Computed values

r²SCAN run on La-Sn compound La3Sn4 [Cmcm, orthorhombic] finished: absorption cross section per unit volume of a small sphere in water from 400 to 700 nm = 15 μm²/μm³, absorption cross section per unit volume of a small sphere in water from 700 to 1350 nm = 4.5 μm²/μm³